the gas-phase dissociative ionization e⁻ + GaClI → GaCl + I⁺ + 2 e⁻ by PBE0-D3(BJ)//ωB97X-D3(BJ) (remark: not checked against measurements) => thermochemical onset at 0 K 11.40 eV
gas-phase dissociative electron attachment e⁻ + SbH(NHMe)2 → SbH(NHMe) + NHMe⁻ by PBE0-D3(BJ)//ωB97X-D3(BJ) (remark: not checked against measurements) => thermochemical onset at 0 K 2.05 eV